Calculated properties

Q: What does r2SCAN and r2SCAN+rVV10 give for Rb2PtCl6 (Fm-3m)?
A: The ε(0) is 5.3.

Q: What does r2SCAN+U and HSE06 give for CrCdF6 (#148)?
A: The ε(0) is 6.9.

Q: What does r2SCAN and HSE06 give for OsInBa2O6 (#225)?
A: The ε(0) is 19.9.

Q: What does r2SCAN meta-GGA give for La2CN3Cl (#65)?
A: The ε(0) is 16.3.